DFT results

Calculations on the scandium platinum antimonide Sc$_5$Pt$_2$Sb [I4/mcm, tetragonal] (NM calculation) with r²SCAN yield a ρ of 7.25 g/cc, a cohesive energy of 5.30 eV/atom and an electronic DOS g(E$_F$) of 0.645 per eV per atom. With r²SCAN+rVV10, we obtain for the bismuth zinc zirconium oxide Bi$_2$ZnZrO$_6$ [Pc, monoclinic] a ρ of 7.62 g/cc, a formation energy with respect to competing phases of 111 meV atom⁻¹ and a cohesive energy of 5.02 eV/atom. Calculations on MgGaAt$_5$ [C2/m, monoclinic] with r²SCAN+rVV10 yield a ρ of 6.77 g/cc and a formation energy with respect to competing phases of 12 meV atom⁻¹. With r²SCAN, we obtain for Y$_9$Sb$_7$O$_{24}$ [Cmm2, orthorhombic] a ρ of 5.48 g/cc, a formation energy with respect to competing phases of 45 meV atom⁻¹ and a cohesive energy of 5.90 eV/atom. With r²SCAN, we obtain for Ni$_4$GaAl$_2$ intermetallic [I4/mmm, tetragonal] a ρ of 7.34 g/cc, a formation energy with respect to competing phases of 48 meV atom⁻¹, a cohesive energy of 4.58 eV/atom and an electronic DOS g(E$_F$) of 0.44 per eV per atom. With GGA-PBEsol, we obtain for Sc$_4$MgMn intermetallic [F$\bar{4}$3m, cubic] a ρ of 3.44 g/cc, a formation energy with respect to competing phases of 103 meV atom⁻¹ and an electronic DOS g(E$_F$) of 1.36 per eV per atom. With r²SCAN+rVV10, we obtain for BiIn3Te6 [P-31m] a ρ of 5.99 g/cc, a formation energy with respect to competing phases of 29 meV atom⁻¹ and a cohesive energy of 2.90 eV/atom. Calculations on the lithium zinc aluminum selenide LiZn$_4$AlSe$_6$ [P3, trigonal] with r²SCAN+rVV10 yield a ρ of 4.71 g/cc, a formation energy with respect to competing phases of 13 meV atom⁻¹ and a cohesive energy of 3.31 eV/atom.